Calculated properties

* tetragonal HgCdSTe in P-4m2: PBE calculated bandgap 0.00 eV
* hexagonal TiMoTe4 in P-6m2, under biaxial strain of -3% in the (0001) plane: rev-vdW-DF2 density of states within about 0.2 eV of the Fermi energy 0.394 states/eV per atom, mean in-plane normal stress in the tension-positive convention -3.177 GPa
* orthorhombic Si2N2O in Cmc2_1, ε_[100] = -1%, uniaxial: PET-MAD-S 1.6+D3(BJ) (machine-learned potential) (remark: without LO-TO splitting) highest Γ-point phonon frequency 1075 cm⁻¹
* TiCrN2 in P4/mmm, +2.4% biaxial strain in the (110) plane, other dimensions held: r²SCAN+rVV10 net magnetic moment μ 0.65 Bohr magnetons per atom